[PET-MAD-S 1.6 (machine-learned potential)] trigonal Cd2SSe (P3m1), ordered, space group P3m1, 12% unlike pairs: formation enthalpy = -0.79 eV atom⁻¹